Calculated properties

compound	symmetry	functional	lowest optical phonon at the zone centre (negative if imaginary) [cm⁻¹]
Mg3S2Se	P3m1, no. 156	DFT (r2SCAN)	59.75